compound & case & theory & remark & result \\
\hline
α-phase Ga$_{2}$O$_{3}$ (R-3c) where Ce occupies 1.56% of the Ga sites, dopant density 6.5 × 10²⁰ cm⁻³ & neutral dopants in a periodic supercell, undoped r2SCAN lattice parameters, without SOC & TASK on r2SCAN geometries & not checked against measurements & calculated bandgap of the undoped material 4.573 eV \\
rock-salt CaO with 8 Zn for Ca in 16 formula units & one quasi-random cell, stress-free, space group P1, pseudocubic axes a ≤ b ≤ c & r2SCAN+rVV10 & not checked against measurements; includes local shifts around the defects & mean polar displacement Δ_Ca along a 0.002 Å; average Ca polar off-centering along b 0.003 Å; c component of the average Ca polar displacement 0.006 Å; ionic polarisation using formal charges 4.3 μC/cm2 \\